Computed values

Al$_{2}$WO$_{6}$ [P$\bar{3}$1m, #162] | DFT (LDA) | harmonic mean of the directional hole effective masses: 0.824 m0
Li$_{3}$TaSSe$_{3}$ [R3m, #160] | DFT-PBEsol (remark: doubtful) | harmonic mean of the directional hole effective masses: 1.613 m0
Cu2InAlSSe3 [P1] | HLE17 | harmonic mean of the directional hole effective masses: 0.590 m0
Rb$_{2}$Cd$_{2}$SSe$_{2}$ [C2/m, #12] | optB88-vdW (remark: doubtful) | harmonic mean of the directional hole effective masses: 0.725 m0
Tl$_{4}$Cu$_{3}$AgS$_{4}$ [I$\bar{4}$2m, #121] | r2SCAN+rVV10 | harmonic mean of the directional hole effective masses: 0.604 m0 | maximum zone-centre vibrational frequency of the computational cell: 270.5 cm^-1
SrGeCl$_{6}$ [Fm$\bar{3}$m, #225] | DFT (r2SCAN) (remark: doubtful) | harmonic mean of the directional hole effective masses: 2.233 m0
Fr$_{2}$SeS$_{2}$ [Cmc2$_{1}$, #36] | DFT-PBEsol | harmonic mean of the directional hole effective masses: 2.538 m0 | modulus of rigidity (Hill average): 7.50 GPa | modulus of elasticity (Hill average): 18.93 GPa | maximum zone-centre vibrational frequency of the computational cell: 367.8 cm^-1 | ΔH$_{mix}$ relative to Fr$_{2}$Se$_{3}$ (Cmc21) and Fr$_{2}$S$_{3}$ (Cmc21): -0.188 meV atom⁻¹ | ν (Hill average): 0.262
Mg$_{3}$PCl$_{3}$ [Pm, #6] | hybrid DFT (HSE06) (remark: doubtful) | harmonic mean of the directional hole effective masses: 0.634 m0
Cs$_{2}$TaNbO$_{6}$ [R3m, #160] | DFT (r2SCAN) (remark: doubtful) | harmonic mean of the directional hole effective masses: 2.394 m0
rock-salt BaTe [Fm-3m], at 0.5 GPa | DFT (r2SCAN) | harmonic mean of the directional hole effective masses: 0.422 m0
CuAl$_{2}$PS$_{2}$ [I$\bar{4}$m2, #119] | DFT-PBEsol | harmonic mean of the directional hole effective masses: 0.589 m0 | modulus of rigidity (Hill average): 37.69 GPa | modulus of elasticity (Hill average): 99.12 GPa | elastic constant C$_{11}$: 155.0 GPa | elastic constant C$_{12}$: 44.42 GPa
K$_{2}$ScSbTe$_{3}$S [Pm, #6] | HLE17 | harmonic mean of the directional hole effective masses: 1.551 m0
MgHg2TeSSe [P21, #4] | DFT-PBEsol | harmonic mean of the directional hole effective masses: 0.117 m0 | modulus of rigidity (Hill average): 14.01 GPa | modulus of elasticity (Hill average): 38.31 GPa | ν (Hill average): 0.367 | v$_{L}$ (polycrystal): 3.213 km/s
Ag$_{2}$CdHfSe$_{2}$Te$_{2}$ [Fmm2, #42] | DFT (r2SCAN) | harmonic mean of the directional hole effective masses: 0.662 m0
Pb2TeI2 [R-3m] | rVV10 | harmonic mean of the directional hole effective masses: 0.370 m0 | modulus of rigidity (Hill average): 11.01 GPa | modulus of elasticity (Hill average): 28.42 GPa | elastic constant C$_{11}$: 41.57 GPa | elastic constant C$_{12}$: 13.18 GPa
Pb$_{3}$SnO$_{6}$ [R$\bar{3}$, #148] | DFT (r2SCAN) | harmonic mean of the directional hole effective masses: 1.356 m0 | modulus of rigidity (Hill average): 53.37 GPa | modulus of elasticity (Hill average): 138.5 GPa | elastic constant C$_{11}$: 198.8 GPa | elastic constant C$_{12}$: 103.0 GPa
CsRbThGeS$_{4}$ [P2/m, #10] | r2SCAN+SOC | harmonic mean of the directional hole effective masses: 0.665 m0
Al2NP [P3m1] | DFT (r2SCAN) (remark: doubtful: the gap is so narrow that the bands may be inverted) | harmonic mean of the directional hole effective masses: 0.420 m0
RbAuSe [Cmcm, #63], in the CsAuSe lattice | vdW-DF-C09 | harmonic mean of the directional hole effective masses: 0.883 m0
Mg3Cd3S5Se [P3m1] | TASK | harmonic mean of the directional hole effective masses: 0.704 m0
ordered Sr$_{0.2}$Ca$_{0.8}$O [C2/m, #12] | r2SCAN+D4 | harmonic mean of the directional hole effective masses: 0.889 m0
AgCaCoH$_{6}$ [F$\bar{4}$3m, #216] | DFT (LDA) | harmonic mean of the directional hole effective masses: 1.206 m0 | modulus of rigidity (Hill average): 41.31 GPa | modulus of elasticity (Hill average): 105.2 GPa | elastic constant C$_{11}$: 128.2 GPa | elastic constant C$_{12}$: 52.10 GPa
MgCd$_{3}$Se$_{2}$Te$_{2}$ [Cmm2, #35] | DFT (LDA) | harmonic mean of the directional hole effective masses: 0.201 m0
SnPbSSe [Cm, #8] | DFT (r2SCAN) (remark: doubtful: the gap is so narrow that the bands may be inverted) | harmonic mean of the directional hole effective masses: 0.115 m0
In$_{2}$Ga$_{2}$AlAs$_{3}$P$_{2}$ [Cm, #8] | DFT-PBEsol | harmonic mean of the directional hole effective masses: 0.116 m0 | modulus of rigidity (Hill average): 37.29 GPa | modulus of elasticity (Hill average): 94.75 GPa | maximum zone-centre vibrational frequency of the computational cell: 403.5 cm^-1 | ΔH$_{mix}$ relative to In$_{2}$Ga$_{2}$AlP$_{5}$ (Imm2) and In$_{2}$Ga$_{2}$AlAs$_{5}$ (Imm2): 6.367 meV atom⁻¹ | ν (Hill average): 0.271
YScCu$_{2}$O$_{2}$Se$_{2}$ [P4mm, #99] | r2SCAN+D3(BJ)-ATM (remark: doubtful) | harmonic mean of the directional hole effective masses: 0.638 m0
MgTiRhGa [F$\bar{4}$3m, #216] | mTASK | harmonic mean of the directional hole effective masses: 0.802 m0
RbKPb$_{2}$S$_{3}$ [Cm, #8] | BEEF-vdW | harmonic mean of the directional hole effective masses: 0.646 m0
YSc$_{2}$AlO$_{6}$ [R3, #146] | r2SCAN+D3(BJ)-ATM | harmonic mean of the directional hole effective masses: 1.571 m0 | maximum zone-centre vibrational frequency of the computational cell: 672.3 cm^-1 | ΔH$_{mix}$ relative to YSc$_{3}$O$_{6}$ (R$\bar{3}$) and YAl$_{3}$O$_{6}$ (R$\bar{3}$): 15.53 meV atom⁻¹
Rb$_{2}$ScInIBr$_{5}$ [P1, #1] | DFT (r2SCAN) (remark: doubtful) | harmonic mean of the directional hole effective masses: 0.871 m0
HfSi$_{2}$GeO$_{8}$ [Cmmm, #65] | SCAN+rVV10 | harmonic mean of the directional hole effective masses: 1.557 m0
Ag$_{2}$SiS$_{3}$ [Cmc2$_{1}$, #36] | DFT-PBEsol | harmonic mean of the directional hole effective masses: 0.748 m0 | modulus of rigidity (Hill average): 17.54 GPa | modulus of elasticity (Hill average): 48.23 GPa | maximum zone-centre vibrational frequency of the computational cell: 556.6 cm^-1 | ν (Hill average): 0.375 | v$_{L}$ (polycrystal): 4.377 km/s